Simulation summary

Crystal & Space group & Case & Method & Remark & Result \\
\hline
YSc$_2$Ga$_3$N$_6$ & Cm & - & GGA-PBEsol & - & average nearest-neighbor distance at the 6-coordinate Ga site 2.215 Å \\
Pt2AgSn4 & R-3m & - & GGA-PBEsol & - & electronic DOS in a window of about ±0.2 eV centered on the Fermi energy 0.334 states/eV per atom \\
GdSnO & P4/nmm & - & optB86b-vdW+U & - & magnetization M 2.34 Bohr magnetons per atom \\
MnAl$_2$ & P4/mmm & - & optPBE-vdW & - & magnetization M 0.43 Bohr magnetons per atom \\
CsKSe & P4/nmm & on the lattice of CsTlSe & optB88-vdW & - & hole conductivity effective mass (directional harmonic mean) 1.482 m0 \\
NbCo$_2$ & P6$_3$/mmc & -0.8% biaxial strain in the (0001) plane & rVV10 & doubtful & magnetization M 0.00 Bohr magnetons per atom \\
WSb$_2$ & I4/mcm & - & SCAN & - & V/N 20.6 Å^3/atom \\
Pd6AuCu2Sn3 & Pmmm & -0.75% biaxial strain in the (010) plane & optB88-vdW & - & electronic DOS in a window of about ±0.4 eV centered on the Fermi energy 0.453 states/eV per atom \\
SnPbGe2 & Pmc21 & - & MACE-MPA-0 (machine-learned potential) & - & polycrystalline shear modulus in the Voigt-Reuss-Hill approximation 17.27 GPa; Young's modulus (Voigt–Reuss–Hill average) 45.11 GPa; ν (Hill average) 0.306; polycrystalline longitudinal sound velocity 3.093 km s⁻¹; aggregate shear-wave velocity V$_S$ 1.634 km s⁻¹; elastic Debye temperature θ$_D$ 174.5 K \\
Co$_4$Cu$_5$Ni & P2/m & +0.8% uniaxial strain along [100] & PET-OMat-S (machine-learned potential) & - & energy difference ΔE with respect to the unstrained lattice 0.389 meV per atom; axial stress under uniaxial loading (tensile positive) 1.340 GPa \\
WMo$_5$ & P-3m1 & - & MS2 & - & electronic DOS in a window of about ±0.2 eV centered on the Fermi energy 0.583 states/eV per atom \\
Fe4Cd3Ge & P4/mmm & - & PET-OMat-S (machine-learned potential) & - & E$_f$ 0.28 eV per atom \\